Calculated properties

Within r²SCAN, TiFe2Al [Fm-3m, #225] is found to have a magnetic moment of 0.24 μ_B/atom. Measurements on TiFe2Al (phase not stated) find a saturation moment per atom of 0.0275 μB (4.2 K).

Within GGA-PBEsol, FeGa [Cmcm, #63] (remark: not the ground state) is found to have a magnetic moment of 0.91 μ_B/atom.